HSEsol run on HfZr2TiO8 (space group I-42m), -1% isotropic strain within the (001) plane finished: calculated smallest direct gap = 5.422 eV
LDA (VWN) run on CsAlTe2 (space group C2/c) finished: calculated smallest direct gap = 2.204 eV
HSE06 run on BaMgAg2V2O8 (space group P-3) finished: calculated smallest direct gap = 4.701 eV
evGW0@r2SCAN run on ScGa2AlN4 (space group Cmmm), +2% biaxial strain in the (010) plane finished: calculated smallest direct gap = 1.478 eV
DD-r2SCANH+SOC run on Y2InTaO7 (space group Ama2) finished: calculated smallest direct gap = 5.905 eV
HSE06 run on Li6NBr3 (space group P-3m1), using the Li6NCl3 cell parameters finished: calculated smallest direct gap = 3.758 eV
r2SCAN+SOC run on K4Sr4AsPBi2 (space group I4mm) finished: calculated smallest direct gap = 0.827 eV
r²SCAN run on B2NP (space group Pmn21), at 12 GPa finished: calculated smallest direct gap = 0.896 eV
HSE06 run on In3Al2P4Sb (space group Imm2), +1.6% [100] uniaxial strain, lateral dimensions fixed finished: calculated smallest direct gap = 1.346 eV, energy relative to the unstrained cell = 2.522 meV/atom, uniaxial stress, positive in tension = 1.987 GPa
r2SCAN+rVV10 run on MgSe (space group P4_2/mnm), +3.38% shear deformation between [001] and [110] finished: calculated smallest direct gap = 3.234 eV; vs lab value: unstrained MgSe (zinc blende, F-43m): band gap = 4.05 eV (300 K)
DD-RSH-CAM run on Zn4S2SeTe (space group Pm) finished: calculated smallest direct gap = 2.407 eV
LDA run on Li2CdGeS2Se2 (space group C2) finished: calculated smallest direct gap = 1.727 eV